{"compound": "PF₂* dissociation to PF* + F* over the hexagonal MoSi₂(10-11) surface with Si termination", "method": "r²SCAN+rVV10//rev-vdW-DF2", "remark": "the same calculation in rev-vdW-DF2 missed its lab check; the surface itself rearranges", "energy barrier for the surface reaction from the adsorbed initial state [eV]": 0.75}
{"compound": "aqueous equilibrium [ReO3(OH)(H2O)] + Cl⁻ + H⁺ ⇌ [ReO3Cl(H2O)2]", "method": "ωB97M-V/C-PCM//B3LYP-D4 with no outer waters and a literature proton hydration energy", "remark": "not checked against measurements, and ωB97M-V/SMD's mean absolute error on binding constants is 8.1 log units", "log10(Keq) at T = 25 °C": -3.4}
{"compound": "t-ZrO₂ (100) slab in vacuum (P42/nmc, 8 cation layers)", "system": "HCl adsorbed on both surfaces at 3 per 37 Å² each, indexed to lattice parameters 3.6, 3.6 and 5.2 Å", "method": "r²SCAN on r²SCAN+rVV10 geometries", "remark": "not checked against measurements; some molecules are loosely bound and turn easily; sensitive to the arrangement of H", "abs(E_vac(top face) − E_vac(bottom face)) [eV]": 0.00}
{"compound": "non-crystalline InGaZnO₄ formed by cooling at 3 kelvin per picosecond", "system": "In atom (neighbours O at 2.04, 2.16, 2.19, 2.23, 2.24 and 2.63 Å; nearest metal In at 3.22 Å; 2.28 Å from the defect) at interstitial H (charge +1; as a hydroxyl; nearest metals In at 2.3 Å, Zn at 2.4 Å, Zn at 2.4 Å, Ga at 2.7 Å and In at 2.8 Å)", "method": "r²SCAN ΔSCF", "remark": "not checked against measurements; a learned potential made the glass; includes a lasting rearrangement of the glass; without the cell's charged background, about 0.2 eV higher per unit of positive charge", "ΔBE(In 3d) relative to the In mean in the defect-free film [eV]": -0.03}
{"compound": "c-indium oxide", "system": "interstitial Au (Auᵢ) diffusion, path: the lowest for long-range travel, charge +3", "method": "HSE", "remark": "not checked against measurements", "lowest principal value of the elastic dipole difference, saddle point minus orientation-averaged ground state (positive = expansive) [eV]": -6.1, "middle eigenvalue of ΔP = P_saddle − ⟨P_ground state⟩, with ⟨ ⟩ the average over orientations (positive for lattice expansion) [eV]": 3.8, "max. principal value of the migration dipole tensor, transition state minus orientational average of the ground state (> 0 for expansion) [eV]": 5.9}
{"compound": "an antiparallel bilayer of PtSe2 sliding from AbC AcB to AbC BaC stacking", "system": "under a vertical pressure of 8 GPa, sites lettered from the bottom, anions in capitals", "method": "r²SCAN+rVV10", "remark": "not checked against measurements", "a (fixed at the monolayer value) [angstrom]": 3.687, "change in the vacuum-to-vacuum electric potential difference, top minus bottom [mV]": -311.4, "switchable 2D polarization (half the absolute change in out-of-plane dipole moment per unit area) [pC/m]": 1.379, "sliding barrier ΔE [meV per unit cell]": 89.49, "interlayer sliding barrier per unit area [meV Å⁻²]": 7.601, "maximum interlayer shear stress [MPa]": 1766}
{"compound": "H₂O₂-mediated Si–O bond scission in the SiO₂ model cluster Si(OSiH₃)₂(OH)-OSiH₃ in water without cleavage of the etchant's O–O bond", "system": "explicit solvation by 3 further H2O, 1 mol dm⁻³ etchant, by an associative mechanism", "method": "PBE0-D3(BJ)/SMD//B3LYP-D4", "remark": "this method missed its lab check", "Gibbs free energy of the reactant complex relative to the separated reactants at 25 °C [kJ mol⁻¹]": 21.5, "ΔG(INT1, adduct) at 25 °C relative to separated reactants [kJ mol⁻¹]": 73.3, "TS2 free energy referenced to the free reactants (H-transfer step, T = 25 °C) [kJ mol⁻¹]": 85.6, "ΔG of the second intermediate vs. separated reactants (adduct, 25 °C) [kJ mol⁻¹]": 86.8, "Gibbs free energy of TS3 (Si-O bond cleavage) relative to the separated reactants at 25 °C [kJ mol⁻¹]": 91.5, "free energy of the product complex with respect to the isolated reactants at 25 °C [kJ mol⁻¹]": 42.4}
{"compound": "monoclinic HfO2", "space_group": "P21/c", "system": "Br on O's site, on the O site with 3 Hf neighbours at a mean 2.08 Å, net spin 0 μB at charge +3 and 1 μB at charge +2", "method": "HSE", "remark": "it has rearranged away from the named sites; one charge is never the lowest (negative U)", "(3+/2+) thermodynamic transition level above the valence band edge [eV]": 1.18, "(3+/2+) thermodynamic transition level below the conduction band edge [eV]": 4.54}
{"compound": "Mo (molybdenum)", "space_group": "No. 229", "system": "freestanding (110) thin film (t = 1.12 nm), 5 atomic planes, ordered array of 7.1 H adatoms per nm² on the upper surface, at 300 K, current flow in the [001] direction", "method": "RPBE on rescaled r²SCAN geometries", "remark": "not checked against measurements", "ballistic conductance per unit width at E − EF = -0.2 eV [G₀/nm]": 16.0, "ballistic conductance per unit width at E − EF = -0.1 eV [G₀/nm]": 15.9, "ballistic conductance per unit width at E − EF = +0.1 eV [G₀/nm]": 17.4, "ballistic conductance per unit width at E − EF = +0.2 eV [G₀/nm]": 18.4}
{"compound": "the gas-phase reaction Pb(OH)3 → Pb(OH)2 + OH", "method": "a collision-limit estimate on ωB97M(2)//PBE0-D3(BJ)", "remark": "not checked against measurements", "upper-limit estimate of log10(k∞ / s⁻¹) at T = 200 °C": 7.0, "upper-limit estimate of log10(k∞ / s⁻¹) at T = 300 °C": 8.6, "upper-limit estimate of log10(k∞ / s⁻¹) at T = 400 °C": 9.8}
{"compound": "the gas-phase reaction Hf(OMe)3(OEt) → Hf(OMe)2(OEt) + OMe", "method": "a collision-limit estimate on ωB97M(2)//PBE0-D3(BJ)", "remark": "not checked against measurements", "upper-limit estimate of log10(k∞ / s⁻¹) at T = 200 °C": -33.7, "upper-limit estimate of log10(k∞ / s⁻¹) at T = 300 °C": -24.3, "upper-limit estimate of log10(k∞ / s⁻¹) at T = 400 °C": -17.7}
{"compound": "2-atom W nanocluster on the clean (10-10) face of wurtzite-type ZnO", "system": "best structure from the search, no reaction with the substrate", "method": "GGA-PBEsol", "remark": "the same calculation in r2SCAN+rVV10 missed its lab check; rests on an intact structure that is metastable against reacting with the surface", "energy gain per atom on clustering of isolated adatoms (positive if clustering is favorable) [eV]": 2.25, "E_detach (one atom to an isolated adatom) [eV]": 4.49, "E_form per atom (vs. bulk metal) [eV]": 4.03, "cluster binding energy per atom with respect to atoms in vacuum (> 0 if bound) [eV]": 5.11}
{"compound": "gas-phase reaction Mo(OiPr)5 → Mo(OiPr)4 + OiPr", "method": "r²SCAN-D4//PBE0-D3(BJ)", "remark": "not checked against measurements; a ground state's spin is unsure", "BDE at 298 K [kJ mol⁻¹]": 319.2}
{"compound": "interstitial C at the coincidence interface of Pnma NiSi(010) with Ta-terminated WC-type TaN(0001)", "system": "most favorable segregation site, 1 solute per 1.42 nm², supercell with 5:19 surface cells, rotation angle 7.4°, in-plane strains in TaN of 3.5% and -3%", "method": "r²SCAN", "remark": "an idealized interface, with no sites tried inside the TaN", "nearest Si neighbor distance of the C solute [angstrom]": 1.88, "nearest Ni neighbor distance of the C solute [angstrom]": 1.88, "nearest Ta neighbor distance of the C solute [angstrom]": 2.08, "atoms-in-molecules (AIM) charge of the C solute atom [e]": -1.90, "Voronoi cell volume of the C solute [Å3]": 9.4}
{"compound": "gaseous Al(MeCp)Me⁻", "system": "rearranged, anion of: methyl(methylcyclopentadienyl)aluminium", "method": "ωB97M-V//ωB97X-D3(BJ)", "spin multiplicity of the lowest electronic state": 1}
{"compound": "fluorine-covered rutile SnO₂(110) carrying 4.7 terminally bound and 4.7 bridge-bonded F per nm², onto which 4.7 HF per nm² have been adsorbed", "system": "lateral cell area of 1.29 nm²", "method": "r²SCAN+rVV10", "remark": "a rebuilt layer, which a real surface needn't reach; sensitive to the slab's thickness", "broken back-bond count per simulation cell": 7}
{"compound": "wurtzite GaN", "space_group": "P63mc", "system": "Tc on Ga's site, net spin 2 μB at charge +2 and 1 μB at charge +1", "method": "r²SCAN", "mass-weighted lattice relaxation ΔQ between the +2 and +1 charge states [amu^½ Å]": 1.37, "largest shift in atomic position between the relaxed +2 and +1 charge states [angstrom]": 0.08}
{"compound": "Ru(0001), with a quarter layer of O in hcp hollows (2×2)", "system": "Cl atom (bonded to Mo, and to Ru of the surface; one of 2 alike) of intact adsorbed MoCl5, coverage 0.99 per nm²", "method": "PBEsol ΔSCF on r²SCAN+rVV10 geometries", "remark": "not checked against measurements; at best metastable, as a reacted form is lower", "Cl 2p3/2 binding energy plus the adsorbate-free surface's work function minus the 2p3/2 binding energy of Cl bonded to H in gaseous HCl [eV]": -3.78}
{"compound": "amorphous SiO₂ surface with an OH density of 4.1 nm⁻²", "system": "reaction O-H* + Hf(OtBu)4 → O-Hf(OtBu)3* + tBuOH (Hf(OtBu)4 = tetrakis(tert-butoxo)hafnium) at a full inhibitor layer of trimethoxy(propyl)silane (bound by Si(nPr)(OMe)3 + H* → SiC5H13O2* + CH4O; 2.8 per nm²), less one molecule per cell,, lateral cell area: 1.45 nm²", "method": "r²SCAN+rVV10", "remark": "not checked against measurements; crowded by its periodic images; one patch of a glass that a learned potential made; the slab has a lower form", "activation barrier relative to the adsorbed state [eV]": 1.53}
{"compound": "amorphous Ga₂O₃", "system": "Ga atom (neighbours O at 1.82, 1.86 and 1.90 Å; nearest metal Ga at 2.94 Å; 4.78 Å from the defect) with the most spin in its sphere at an O vacancy holding one H (charge 0; as H on metal; the missing O was bonded to 3 Ga; nearest metals Ga at 1.8 Å, Ga at 1.8 Å, Ga at 1.9 Å, Ga at 3.1 Å and Ga at 3.7 Å)", "method": "LAK on r²SCAN geometries", "remark": "not checked against measurements; a learned potential made the glass; the isotropic part lacks core polarization; this form is never the stable one in HSE06", "A_iso(⁶⁹Ga) [MHz]": 2517, "smallest-magnitude principal value of the ⁶⁹Ga hyperfine tensor [MHz]": 2436, "⁶⁹Ga hyperfine principal value (intermediate in magnitude) [MHz]": 2438, "⁶⁹Ga hyperfine principal value (largest in magnitude) [MHz]": 2677}
{"compound": "reaction C2H6* → 2 CH3* on Al-terminated θ-CuAl2(001)", "method": "harmonic transition-state theory on RPBE//rev-vdW-DF2", "log10 of the forward rate constant in s⁻¹ at 200 °C": -18.4, "log10 of the forward rate constant in s⁻¹ at 300 °C": -13.0, "log10 of the forward rate constant in s⁻¹ at 400 °C": -9.3, "common logarithm of the rate constant of the back reaction in s⁻¹ per site, at 300 °C and unit coverages": -14.3, "log10 of the reactive sticking probability at 300 °C": -27.6}
{"compound": "AgTe3", "space_group": "Im-3m", "system": "r2SCAN structure", "method": "LAK + Boltzmann transport with a constant mean free path", "remark": "not checked against measurements; without dispersion, so weakly bound layers or chains may lie too far apart; the lattice has imaginary phonons at 295 K in one or more functionals", "transverse orbital magnetoresistance Δρ/ρ at Bλ = 100 T nm (averaged over three axes) [%]": 4.0, "transverse orbital magnetoresistance Δρ/ρ at Bλ = 1000 T nm (averaged over three axes) [%]": 64, "ordinary (orbital) longitudinal magnetoresistance averaged over three axes at a field–mean-free-path product of 100 T nm [%]": 1.4, "ordinary (orbital) longitudinal magnetoresistance averaged over three axes at a field–mean-free-path product of 1000 T nm [%]": 14}
{"compound": "porous organosilica glass (SiCOH) with Me/Si = 2/3 (simulation cell: Si₂₇C₁₈O₄₅H₅₄)", "system": "reaction Si-CH3 + H2 → Si-H + CH4 of one molecule with one Si-CH3 bond, single site chosen for a low-energy transition state: bond length 1.84 Å, Si under attack with 3 O and 1 C neighbors, departing C with 3 H and 1 Si neighbors and angles to the bond of 109°, 111° and 112°", "method": "PBE0-D3(BJ) on r²SCAN+rVV10 geometries", "remark": "the glass is a bond-switching model", "theoretical electronic gap of the cell at k = 0 before the gas molecule enters [eV]": 7.70, "theoretical cell bandgap at the Γ point with the molecule adjacent, prior to reaction [eV]": 7.74, "theoretical Γ-point band gap of the cell at the transition state [eV]": 6.16, "theoretical Eg (supercell, Γ, product state) [eV]": 7.75}
{"compound": "planar-constrained hexagonal h-AlN with 16.7% of the cations replaced by Ca and 16.7% by Si", "system": "zero stress, one Al₃₂Ca₈Si₈N₄₈ special quasirandom structure (SQS)", "method": "HSE06 on r²SCAN+rVV10 geometries", "remark": "this method missed its lab check", "theoretical VBM–CBM gap (counting any defect levels) [eV]": 3.4}